When AlB₄N₅ (I4̄m2, #119) is calculated with LAK, the formation energy from the elements is -1.14 eV atom⁻¹.
We ran PET-OMat-S (machine-learned potential) on BiTiBa₂Se₆ (R3̄, #148) (remark: without LO-TO splitting) and found that its highest phonon wavenumber at q = 0 (without LO–TO splitting) is 203 1/cm.
We ran LDA on AuKSe (Cmcm, #63) (remark: doubtful: it relaxed to a cell whose proportions differ from the given one's by over 8%) and found that its electron effective mass m* is 0.33 m_0.
When Cs2MnF2Cl4 (I4/mmm) is calculated with r2SCAN, the highest spin moment of any atom is 2.920 μB.